Computed values

compound, space group, case, method, remark, result
CH3CCH adsorbed on Al/Ru-terminated RuAl(110), -, -, detailed balance with unit sticking on rev-vdW-DF2, this method missed its lab check on binding energies, common logarithm of the desorption rate coefficient k_des in s⁻¹ at 200 °C -14.2; common logarithm of the desorption rate coefficient k_des in s⁻¹ at 300 °C -8.7; common logarithm of the desorption rate coefficient k_des in s⁻¹ at 400 °C -4.8
monoclinic ZrO2, P21/c, "Ni on Zr's site, charge +1, spin 1/2, about C1 symmetry, nucleus: Ni with 6 O at 1.84 to 2.05 Å, part of the defect, 1.93 Å from the atom with the most spin", DD-PBE0 on HSE06 geometries, "not checked against measurements; a lower, rearranged state exists", nuclear quadrupole coupling constant e²qQ/h of ⁶¹Ni -13.5 MHz